CrN9Ta17 in #8, j: 0.35, double counting: following, bands: pbesol, kelvin: 600
functional: PBEsol+DMFT at 600 K with J = 0.35 eV, paramagnetic
paramagnetic DMFT band gap: 0.0 eV
m*/m_DFT from DMFT: 1.08
Sommerfeld constant per formula unit calculated within DMFT: 32.1 mJ/(mol K²)
largest screened local moment along one axis from paramagnetic DMFT: 0.40 Bohr magnetons
max. local √⟨m_z²⟩ (DMFT): 1.82 Bohr magnetons

CoRhSr2 in #160, double counting: fixed, bands: pbesol, kelvin: 600
functional: PBEsol+DMFT at 600 K with a fixed double counting, paramagnetic
paramagnetic DMFT band gap: 0.0 eV
m*/m_DFT from DMFT: 2.51
Sommerfeld constant per formula unit calculated within DMFT: 45.0 mJ/(mol K²)
largest screened local moment along one axis from paramagnetic DMFT: 1.17 Bohr magnetons
max. local √⟨m_z²⟩ (DMFT): 1.69 Bohr magnetons

cubic perovskite strontium cobaltite, j: 1.05, double counting: following, bands: r2scan, kelvin: 600
functional: r2SCAN+DMFT at 600 K with J = 1.05 eV, paramagnetic
paramagnetic DMFT band gap: 0.0 eV
largest screened local moment along one axis from paramagnetic DMFT: 1.03 Bohr magnetons
max. local √⟨m_z²⟩ (DMFT): 1.65 Bohr magnetons

Cr4CH3 in #166, double counting: fixed, bands: pbesol, kelvin: 600
functional: PBEsol+DMFT at 600 K with a fixed double counting, paramagnetic
paramagnetic DMFT band gap: 0.0 eV
m*/m_DFT from DMFT: 2.20
Sommerfeld constant per formula unit calculated within DMFT: 29.1 mJ/(mol K²)
largest screened local moment along one axis from paramagnetic DMFT: 1.42 Bohr magnetons
max. local √⟨m_z²⟩ (DMFT): 2.57 Bohr magnetons

Sr2CoRh2 in P-3m1, j: 0.2, double counting: fixed, bands: pbesol, kelvin: 600
functional: PBEsol+DMFT at 600 K with J = 0.2 eV and a fixed double counting, paramagnetic
paramagnetic DMFT band gap: 0.0 eV
m*/m_DFT from DMFT: 1.58
Sommerfeld constant per formula unit calculated within DMFT: 60.8 mJ/(mol K²)
largest screened local moment along one axis from paramagnetic DMFT: 0.66 Bohr magnetons
max. local √⟨m_z²⟩ (DMFT): 1.42 Bohr magnetons

B2MnMoNb in #127, j: 0.71, double counting: fixed, kelvin: 600
functional: PBEsol+DMFT at 600 K with J = 0.71 eV and a fixed double counting, paramagnetic
paramagnetic DMFT band gap: 0.0 eV
largest screened local moment along one axis from paramagnetic DMFT: 1.50 Bohr magnetons
max. local √⟨m_z²⟩ (DMFT): 2.38 Bohr magnetons

CoO3Tc in #148, double counting: following, kelvin: 600
functional: r2SCAN+DMFT at 600 K, paramagnetic
paramagnetic DMFT band gap: 1.5 eV
largest screened local moment along one axis from paramagnetic DMFT: 2.82 Bohr magnetons
max. local √⟨m_z²⟩ (DMFT): 2.86 Bohr magnetons

FeZr2 in #140, double counting: fixed, bands: pbesol, kelvin: 600
functional: PBEsol+DMFT at 600 K with a fixed double counting, paramagnetic
paramagnetic DMFT band gap: 0.0 eV
m*/m_DFT from DMFT: 1.48
Sommerfeld constant per formula unit calculated within DMFT: 20.1 mJ/(mol K²)
largest screened local moment along one axis from paramagnetic DMFT: 0.79 Bohr magnetons
max. local √⟨m_z²⟩ (DMFT): 1.95 Bohr magnetons
expt.: FeZr2 (C16, I4/mcm): band gap 0 eV (a metal, no gap)

BS8V4 in #216, double counting: fixed, bands: pbesol, kelvin: 600
functional: PBEsol+DMFT at 600 K with a fixed double counting, paramagnetic
paramagnetic DMFT band gap: 0.0 eV
m*/m_DFT from DMFT: 1.90
Sommerfeld constant per formula unit calculated within DMFT: 37.6 mJ/(mol K²)
largest screened local moment along one axis from paramagnetic DMFT: 0.73 Bohr magnetons
max. local √⟨m_z²⟩ (DMFT): 1.94 Bohr magnetons

GdGe2ScV2 in #107, double counting: fixed, bands: r2scan, kelvin: 600
functional: r2SCAN+DMFT at 600 K with a fixed double counting, paramagnetic
paramagnetic DMFT band gap: 0.0 eV
m*/m_DFT from DMFT: 1.40
Sommerfeld constant per formula unit calculated within DMFT: 20.8 mJ/(mol K²)
largest screened local moment along one axis from paramagnetic DMFT: 0.70 Bohr magnetons
max. local √⟨m_z²⟩ (DMFT): 1.99 Bohr magnetons

MnSiZr in #62, double counting: fixed, bands: r2scan, kelvin: 600
functional: r2SCAN+DMFT at 600 K with a fixed double counting, paramagnetic
paramagnetic DMFT band gap: 0.0 eV
long-time local moment from DMFT: 1.87 Bohr magnetons
equal-time local moment from DMFT: 2.62 Bohr magnetons

As4CrHf4Ni3 in #6, double counting: fixed, bands: pbesol, kelvin: 600
functional: PBEsol+DMFT at 600 K with a fixed double counting, paramagnetic
paramagnetic DMFT band gap: 0.0 eV
m*/m_DFT from DMFT: 2.18
Sommerfeld constant per formula unit calculated within DMFT: 41.8 mJ/(mol K²)
long-time local moment from DMFT: 1.69 Bohr magnetons
equal-time local moment from DMFT: 2.59 Bohr magnetons